## intermetallic Sr₂NiAu (space group Amm2, No. 38)
r2SCAN meta-GGA results
magnitude of the Au quadrupole coupling constant: 234 MHz
highest Au NQR frequency: 130 MHz

## intermetallic SrLa₂Ru (space group R3m, No. 160)
r2SCAN meta-GGA results
magnitude of the Ru quadrupole coupling constant: 40.4 MHz
highest Ru NQR frequency: 12.1 MHz